Simulation summary

Q: What does HSE06-D3(BJ)//r2SCAN+rVV10 give for the reaction O-H* + Hf(NO3)4 → O-Hf(NO3)3* + HNO3 on amorphous MoO3 with 4.1 OH/nm² (model of the native oxide on Mo) (1.46 nm² supercell) (remark: r2SCAN+rVV10 missed its lab check on barriers; one patch of a glass that a learned potential made)?
A: The activation barrier from the adsorbed state is 0.54 eV and the transition-state energy relative to the separated reactants is -0.34 eV.

Q: What does PBEsol at r2SCAN's lattice give for N on O's site next to Si on In's site in bixbyite In2O3 in Ia-3 (charge +3, C1 symmetry, local vibrational mode: the 2nd highest of 6, shared by the defect's N and Si) (remark: its lab check passed, but had no case like this)?
A: The ν_harm is 763 cm⁻¹.

Q: What does HSE06 (partly with r2SCAN force constants) + T-matrix and Boltzmann transport give for a Rh atom occupying a Mg lattice site in MgO in Fm-3m, #225 (defect charge +1, conc. 1E20 cm-3, temp. 300 K, relaxation-time approx., w/o free-carrier scattering) (remark: the same calculation in r2SCAN missed its lab check on dopants that give free carriers; the defect's scattering is probably a little low)?
A: The phonon frequency at 50% thermal conductivity accumulation is 6.1 THz and the phonon MFP Λ at κ_cum/κL = 50% is 26 nm.

Task: estimate the transition-state theory on rev-vdW-DF2//r2SCAN+rVV10 result for MoCl5 adsorbed on a full inhibitor layer of bis(dimethylamino)dimethylsilane (bound by SiMe2(NMe2)2 → SiC6H17N2* + ½ H2; 1.2 per nm²), less one molecule per cell, on clean platinum (111) surface (1.67 nm² periodic slab, gas held at 10 Pa) (remark: not checked against measurements; its electronic state is in doubt; with estimated vibrations).
Answer: log₁₀ of the equilibrium fractional surface coverage of the undissociated molecule at 400 °C, reactions excluded 0.0

Q: What does r2SCAN + Landauer transport give for CsCl-structured NiAl(110) on both sides of 12.1 Cl atoms per square nanometre (bottom layer named first, in-plane close-packed directions parallel) (remark: this method missed its lab check on sharp joins of pure metals; an idealized interface; a lower structure may exist)?
A: The specific resistance is 71.4 fΩ m², the mean probability of electron backscattering at the interface is 98.7 % and the ballistic Landauer conductance per unit area is 0.01382 ×10¹⁵ S/m².

Q: What does HSE06 on r2SCAN geometries give for an O atom (bonded to 2 In and 2 Zn; 2.94 Å from the defect) at interstitial H (charge -1; as a hydroxyl; nearest metals Ga at 2.4 Å, Zn at 2.5 Å, Zn at 2.6 Å, In at 2.7 Å and In at 2.8 Å) in amorphous InGaZnO4 generated with a cooling rate of 3 K/ps (remark: such values missed their lab check; a learned potential made the glass; metals trap two of the electrons, and in HSE06 such forms are almost never as stable as charge +1; includes a lasting rearrangement of the glass)?
A: The ¹⁷O QCC (C_Q) is -1.63 MHz.

Q: What does PBEsol give for wurtzite AlN with Y on 16.7% of the cation sites ((0001) film at +3% biaxial strain, one quasi-random Al40Y8N48 cell, uniform polarization reversal through the layered hexagonal structure) (remark: the same calculation in r2SCAN+rVV10 missed its lab check; real films switch at far lower fields)?
A: The intrinsic coercive field from the maximum slope of the switching path, forward is 18.7 MV/cm and the intrinsic Ec from the steepest slope of the path (backward) is 18.7 MV/cm.

Task: estimate the r2SCAN on r2SCAN+rVV10 geometries result for a surface Ti atom (bonded to 5 N, and to N of the adsorbate; level with the adsorbate-free surface's top heavy atom; one of 3 alike) beside intact adsorbed HfCp(NMe2)3 on bare (100) face of TiN (coverage = 0.86/nm2).
Answer: Bader charge on Ti in the ground state 1.86 e, q_Bader(Ti) with the core hole (hole charge included) 1.48 e and max–min spread in initial-state Ti 2p3/2 chemical shifts among like atoms 0.25 eV

Task: estimate the DD-r2SCAN result for a N atom occupying an O lattice site in α-Al2O3 in R-3c, #167 (ground-state configuration in each charge state) (remark: not checked against measurements).
Answer: P_min (q = -1, EF at VBM), lowest principal value of the elastic dipole tensor Pij (P > 0 for expansion) -0.3 eV, second-largest principal value of the elastic dipole tensor Pij at q = -1 with the Fermi level at the valence band edge (positive sign for expansion) 7.9 eV and largest elastic dipole eigenvalue at charge -1, Fermi energy at the valence-band maximum (positive if the lattice expands) 9.8 eV

Task: estimate the HSE06 result for an Ag atom occupying a Ta lattice site in B-Ta2O5 in C2/c, #15.
Answer: spectral width of the emission at T = 300 K (e⁻ capture, initial q = -2) 0.68 eV

Q: What does HSE06 give for a S atom occupying a Se lattice site in 2H-WSe2 in P6_3/mmc, #194?
A: The sole stable charge state is 0.00 e.

Task: estimate the scalar-relativistic r2SCAN result for the P–Pt pair (neutral atoms, isolated) (lowest-lying electronic state obtained).
Answer: HOMO level at 2 Å separation -5.20 eV

Task: estimate the RPBE//rev-vdW-DF2 result for HCN adsorbed on Ru(0001) (remark: the same calculation in rev-vdW-DF2 missed its lab check on binding energies).
Answer: Gibbs adsorption energy within the harmonic approximation at 200 °C and 10 Pa 0.01 eV, Gibbs adsorption energy within the harmonic approximation at 300 °C and 10 Pa 0.26 eV and Gibbs adsorption energy within the harmonic approximation at 400 °C and 10 Pa 0.51 eV

Task: estimate the r²SCAN result for a Ga atom (bonded to 4 O; 3.91 Å from the defect) at interstitial H (charge -1; as H on metal; nearest metals Ga at 1.5 Å, Ga at 1.9 Å, Ga at 2.9 Å, Ga at 3.2 Å and Ga at 3.3 Å) in amorphous form of Ga2O3 (remark: such values missed their lab check; a learned potential made the glass; usually not the lowest form at this charge; the sign means little, as η is near 1).
Answer: ⁷¹Ga quadrupole coupling C_Q (eQV_zz/h) -17.5 MHz and EFG asymmetry parameter η 0.96

Task: estimate the PBE0-D3(BJ)//ωB97X-D3(BJ) result for the gas-phase electron-impact dissociative ionization e + CdI2 → CdI⁺ + I + 2e (remark: not checked against measurements).
Answer: Eth (thermochemical, 0 K) 11.00 eV

Q: What does scalar-relativistic ωB97M-V give for the Ga–Ba pair (neutral atoms, isolated) (lowest potential curve found, separated-atom asymptote set to zero) (remark: not checked against measurements)?
A: The E_int at R = 1.3 Å is 59.20 eV, the E_int at R = 1.4 Å is 41.01 eV, the E_int at R = 1.5 Å is 28.51 eV, the E_int at R = 1.6 Å is 19.88 eV, the E_int at R = 1.8 Å is 9.714 eV and the E_int at R = 2 Å is 4.702 eV.

Task: estimate the r2SCAN+rVV10 result for an N DB with two Si back bonds and one Ga back bond near the Si3N4/GaN interfaces on the polar faces (1.5 Å into the amorphous Si3N4 from interface 1, the Ga face, (0001), of GaN against Si3N4, total charge 0, reaction: N• + H2 → N-H + H) (remark: one path at one site in one model; the released atom ends up bonded, not free; not checked against measurements).
Answer: activation energy of the reverse reaction 1.84 eV

Task: estimate the ωB97M-V/SMD//B3LYP-D4 result for Si-O bond breaking (Sn silicate cluster: Si(OH)3-OSn(OH)3, etching species: HF2⁻, solvent: water) (associative pathway, 3 additional explicit waters, etchant concentration 1 mol/L) (remark: this method missed its lab check; includes the metal's uptake of water; the metal may hold too few waters; forms with a further bridge, which can be much lower, were left out).
Answer: G_rel of the reactant complex (RC) at 25 °C, with the infinitely separated reactants set to zero -47.7 kJ mol⁻¹, relative Gibbs energy of TS1 (Si-F formation, 25 °C, separated reactants taken as zero) -4.6 kJ mol⁻¹, ΔG for forming the first intermediate, an adduct, from the separate reactants at 25 °C -18.2 kJ mol⁻¹, Gibbs free energy of the second intermediate (adduct) relative to the separated reactants at 25 °C -24.8 kJ mol⁻¹, TS3 Gibbs energy vs. free reactants (3 H transfers, 25 °C) -6.6 kJ mol⁻¹ and relative Gibbs energy of intermediate 3 (adduct, 25 °C, separated reactants = 0) -39.2 kJ mol⁻¹

Q: What does r²SCAN give for an In atom (with a share of the trapped electrons; neighbours O at 2.09, 2.18, 2.24 and 2.38 Å; nearest metal In at 2.80 Å; 2.05 Å from the defect) at an O vacancy holding one H (charge -1; as H on metal; the missing O was bonded to 3 In; nearest metals In at 2.1 Å, In at 2.1 Å, In at 2.3 Å, In at 3.5 Å and Zn at 3.5 Å) in amorphous In-Zn mixed oxide with a molar In-to-Zn ratio of 1:5 (remark: such values missed their lab check, which had only other elements; a learned potential made the glass; it may ionize in a larger cell; metals trap two of the electrons, and in HSE06 such forms are almost never as stable as charge +1)?
A: The QCC C_Q for In-115 is 380 MHz and the EFG asymmetry parameter η is 0.61.

Q: What does ωB97M-V//r2SCAN+rVV10 give for the reaction O-H* + HfCl4 → O-HfCl3* + HCl at a full inhibitor layer of CF3COOH (bound by CF3COOH + OH* → C2O2F3* + H2O; 4.2 per nm²), less one molecule per cell, on amorphous HfO2 with 6.7 OH/nm² (1.19 nm² supercell) (remark: not checked against measurements; from a constrained structure, not a true saddle; one patch of a glass that a learned potential made; the products lie above the transition state)?
A: The transition-state energy relative to the separated reactants is -0.04 eV and the ΔETS = ETS(with inhibitor) − ETS(without inhibitor), best site on each surface is 1.56 eV.

Q: What does r2SCAN + T-matrix and Boltzmann transport give for an As atom occupying a Si lattice site in β-SiC (defect charge +1, conc. 1E20 cm-3, temp. 300 K, relaxation-time approx., w/o free-carrier scattering) (remark: this method missed its lab check on dopants that give free carriers; the defect's scattering is probably a little low; may not be converged in the phonon mesh)?
A: The phonon frequency at 50% thermal conductivity accumulation is 2.9 THz and the phonon MFP Λ at κ_cum/κL = 50% is 980 nm.

Task: estimate the PBEsol (partly with r2SCAN force constants) + T-matrix and Boltzmann transport result for a C atom occupying a Be lattice site in bromellite (BeO) (charge state -4, off-site C (interstitial–vacancy-like), free-carrier scattering neglected, defect concentration 1×10²⁰ cm⁻³, directionally averaged) (remark: the same calculation in r2SCAN missed its lab check on dopants that give free carriers; the defect's scattering is probably a little low).
Answer: lattice thermal conductivity κL at 200 K 124 W/mK, lattice thermal conductivity κL at 400 K 83.4 W/mK and lattice thermal conductivity κL at 600 K 66.9 W/mK

Task: estimate the DD-PBE0 on HSE06 geometries result for Ge on Si's site next to interstitial N in diamond cubic Si in Fd-3m (charge 0, spin 1/2, about Cs symmetry, nucleus: N with 3 Si at 1.73 to 1.77 Å, part of the defect, 1.73 Å from the atom with the most spin) (remark: rough, as it's sensitive to the k-mesh).
Answer: ¹⁴N isotropic hyperfine coupling constant 4.79 MHz and nitrogen-14 anisotropic hyperfine parameter (A∥ − a)/2 0.90 MHz

Q: What does HSE06 give for a B atom occupying a Mg lattice site in Al2MgO4 spinel in Fd-3m, #227 (remark: a lower state may be missing; a further charge may be stable; this method missed its lab check)?
A: The max. stable charge state q is 1 e and the lower end of the stable charge-state range is -1 e.